Simulation summary

Calculations on the gas-phase DEA reaction IrHF + e⁻ → IrH⁻ + F with CCSD(T)//ωB97X-D3(BJ) (remark: not checked against measurements; a ground state's spin is unsure) yield a thermochemical threshold energy at 0 K of 2.49 eV.